Simulation summary

r²SCAN run on monoclinic WMoTi2Ge4Si4 in C2, no. 5 finished: D_calc = 7.365 g/cm3, average distance from each atom to its closest neighbor = 2.537 Å, lattice constant a = 8.610 Å, b = 8.559 Å, lattice parameter c = 4.763 Å, lattice angle β of the conventional cell = 90.16 °